Computed values

TiCuAl2 (space group P4/mmm), (101) surface | r2SCAN | electron work function 4.2 eV
(115) Cu1 Mg2 surface (space group Fddd) | r2SCAN | electron work function 3.9 eV
Hf2Al (space group I4/mcm), (112) surface | PBEsol | electron work function 3.9 eV
(111) Cd3 Sm2 Sn3 surface (space group Pmmm) | r²SCAN+rVV10 | electron work function 3.8 eV
(001) Cu1 Ga8 Sc2 surface (space group P4/mmm) | r2SCAN | electron work function 4.5 eV
(10-12) Ac4 Pt3 Te1 surface (space group P63/mmc) | r2SCAN | electron work function 3.1 eV
Mn3Pt (space group P63/mmc), (10-10) surface | r2SCAN | electron work function 4.3 eV
Ta4GeB (space group P4/nbm), (102) surface | r2SCAN | electron work function 4.2 eV
(110) Mn4 N3 surface (space group P4/mmm) | r2SCAN | electron work function 3.5 eV
(10-1) Sc3 Se1 Te1 surface (space group P21/m) | r2SCAN | electron work function 3.3 eV
(100) B2 Pd13 surface (space group P-1) | r2SCAN | electron work function 4.8 eV
(102) Er1 Ge2 Mn2 surface (space group I4/mmm) | r²SCAN+rVV10 | electron work function 3.9 eV